Calculations on SiF4-adsorbed α-quartz SiO2 (0001) surface, 9.7 geminal silanol groups/nm² (associative (non-dissociative) adsorption at 0.70 nm⁻²) with r2SCAN+rVV10 yield a shortest nonbonded distance from adsorbate Si to surface O of 3.00 Å and a largest change in Si-F bond length on adsorption of 0.009 Å. With r2SCAN+rVV10, we obtain for SiH4 adsorbed on 4H-SiC(0001), with one OH on each top Si atom (coverage 1.02 per nm², intact) (remark: an idealized termination) a shortest nonbonded distance from adsorbate Si to surface O of 3.18 Å and a largest change in Si-H bond length on adsorption of 0.002 Å. With r2SCAN+rVV10, we obtain for trisilylamine adsorbed on Si0.5Ge0.5(100), with OH on each dimer's Si and H on its Ge, on alternate sides of the row (associative (non-dissociative) adsorption at 0.82 nm⁻²) (remark: one random arrangement of the alloy) a shortest nonbonded distance from adsorbate Si to surface O of 2.87 Å and a largest change in Si-H bond length on adsorption of 0.014 Å. Calculations on AlN(10-10) with one OH on each top Al and one H on each top N, with adsorbed SiH4 (associative (non-dissociative) adsorption at 1.08 nm⁻²) with r2SCAN+rVV10 (remark: the surface is metastable, as it has a lower form) yield a shortest nonbonded distance from adsorbate Si to surface O of 3.25 Å and a largest change in Si-H bond length on adsorption of 0.002 Å.